Calculated properties

## PuOsB4 in Cmmm, (010) surface, 14.1 Å film
CHGNet 0.3.0 (machine-learned potential) results
remark: not the ground state
E_surf: 1.30 J/m²

## vanadium platinum nitride V3PtN in C2/m, No. 12, (1 0 0) facet, 13.2 Å thick film
r²SCAN results
E_surf: 2.66 J/m²

## potassium palladium hydride KPdH in Cmcm, No. 63, (1 0 0) facet, 8.2 Å thick film
DFT-LDA results
remark: doubtful: it includes the strain energy of another functional's geometry
E_surf: 0.35 J/m²

## (11-20)-oriented K6O2Se surface in P-31m, No. 162, 3.4 Å thick film
r²SCAN results
E_surf: 0.26 J/m²

## MgTlO6I in P312, (11-20) surface, 7.8 Å film
SevenNet-0 (machine-learned potential) results
E_surf: 0.94 J/m²

## tantalum niobium vanadium nitride Ta2NbVN4 in P-6m2, No. 187, (11-20) facet, 4.3 Å thick film
r²SCAN+rVV10 results
remark: doubtful: it includes the strain energy of another functional's geometry
E_surf: 3.61 J/m²

## Rb2PdO2 in Immm, (010) surface, 6.1 Å film
HSE results
E_surf: 0.45 J/m²

## VGaO2 in R-3m, (11-20) surface, 5.5 Å film
HSE results
remark: doubtful: it includes the strain energy of another functional's geometry
E_surf: 0.64 J/m²

## (0 1 0)-oriented LaTeO4F surface in C2/m, No. 12, 7.6 Å thick film
r²SCAN results
E_surf: 0.37 J/m²

## (1 0 0)-oriented intermetallic Hf2Al surface in I4/mcm, No. 140, 10.1 Å thick film
PET-OMAD-S (machine-learned potential) results
E_surf: 2.11 J/m²

## MgHg2Se3 in Imm2, (100) surface, 8.6 Å film
DFT-LDA results
remark: doubtful: it includes the strain energy of another functional's geometry
E_surf: 0.36 J/m²

## (0001)-oriented intermetallic Ti2Pd2Sn surface in R-3m, No. 166, 9.5 Å thick film
GGA-PBEsol results
E_surf: 1.78 J/m²

## zirconium oxide Zr3O2 in R-3c, No. 167, (10-11) facet, 11.5 Å thick film
r²SCAN results
E_surf: 1.78 J/m²

## (1 1 0)-oriented intermetallic Nb5V surface in C2/m, No. 12, 9.2 Å thick film
DFT-LDA results
remark: doubtful: it includes the strain energy of another functional's geometry
E_surf: 2.83 J/m²

## (1 0 0)-oriented intermetallic Sr2Pd surface in I4/mcm, No. 140, 3.7 Å thick film
HSE results
remark: doubtful: it includes the strain energy of another functional's geometry
E_surf: 0.53 J/m²

## rubidium nickel hydride Rb2NiH4 in I4/mmm, No. 139, (1 0 0) facet, 11.7 Å thick film
HSE results
E_surf: 0.23 J/m²

## (1 1 0)-oriented Sc5SiS4 surface in I4/m, No. 87, 11.6 Å thick film
HSE12s results
remark: doubtful: it includes the strain energy of another functional's geometry
E_surf: 0.88 J/m²

## strontium lanthanum telluride SrLa4Te5 in I4/mmm, No. 139, (1 0 0) facet, 4.5 Å thick film
HSEsol results
remark: doubtful: it includes the strain energy of another functional's geometry
E_surf: 0.76 J/m²

## manganese silver sulfide MnAg3S4 in I-42m, No. 121, (1 0 0) facet, 11.2 Å thick film
HSE results
remark: doubtful: it includes the strain energy of another functional's geometry
E_surf: 0.31 J/m²

## calcium zinc arsenide CaZnAs in C2/m, No. 12, (1 1 0) facet, 11.6 Å thick film
PBEsol+D3(BJ) results
remark: doubtful: it includes the strain energy of another functional's geometry
E_surf: 1.38 J/m²

## (1 0 0)-oriented gadolinium ditelluride surface in P4/nmm, No. 129, 6.6 Å thick film
HISS results
remark: doubtful: it includes the strain energy of another functional's geometry
E_surf: 0.70 J/m²

## MnAlB in C2/m, (010) surface, 8.7 Å film
DFT-LDA results
remark: doubtful: it includes the strain energy of another functional's geometry
E_surf: 2.96 J/m²

## (10-10)-oriented β-tellurium trioxide surface, 5.7 Å thick film
HSE results
E_surf: 1.25 J/m²

## rubidium palladium hydride Rb2PdH4 in P4_2/mnm, No. 136, (1 0 0) facet, 8.7 Å thick film
HISS results
remark: doubtful: it includes the strain energy of another functional's geometry
E_surf: 0.19 J/m²

## rock-salt KBr in Fm-3m, (001) surface, 13.1 Å film
WC results
E_surf: 0.10 J/m²

## InGaSe3 in Cc, (010) surface, 17.9 Å film
SOGGA results
remark: doubtful: it includes the strain energy of another functional's geometry
E_surf: 0.29 J/m²

## Ta2Se3 in P21/m, (110) surface, 8.9 Å film
r²SCAN+SOC results
remark: doubtful: it includes the strain energy of another functional's geometry
E_surf: 1.18 J/m²

## Mg4Rh5Zn in P4/mmm, (110) surface, 4.3 Å film
HSE results
remark: doubtful: it includes the strain energy of another functional's geometry
E_surf: 1.68 J/m²

## (11-20)-oriented intermetallic CaYRh4Sn2 surface in P-6m2, No. 187, 4.4 Å thick film
r²SCAN+SOC results
remark: doubtful: it includes the strain energy of another functional's geometry
E_surf: 1.30 J/m²

## (1 1 0)-oriented intermetallic Sr2AgBi surface in Fm-3m, No. 225, 11.2 Å thick film
PBEsol+D3(BJ) results
E_surf: 0.98 J/m²

## (11-20)-oriented intermetallic AgCu surface in R-3m, No. 166, 6.9 Å thick film
rMS-RPBEl results
remark: doubtful: it includes the strain energy of another functional's geometry
E_surf: 1.07 J/m²

## (1 1 0)-oriented intermetallic Ru4IrNiAl4 surface in P4mm, No. 99, 6.2 Å thick film
SevenNet-0 (machine-learned potential) results
E_surf: 2.27 J/m²